DFT results

r2SCAN meta-GGA gives Lu2Sc2S4Br3Cl [Fmm2, #42] (remark: doubtful: it includes the strain energy of another functional's geometry) an energy relative to the composition-weighted average of LuScS2Br2 and LuScS2Cl2 in their Pmm2 forms of 2.598 meV atom⁻¹.
optB86b-vdW predicts that LuScS2BrCl [Pmm2, #25] (remark: doubtful: it includes the strain energy of another functional's geometry) has an energy relative to the composition-weighted average of LuScS2Br2 and LuScS2Cl2 in their Pmm2 forms of 4.592 meV atom⁻¹.
HSE06+D3 gives Lu2Sc2S4BrCl3 [Fmm2] an energy relative to the composition-weighted average of LuScS2Br2 and LuScS2Cl2 in their Pmm2 forms of 2.718 meV atom⁻¹.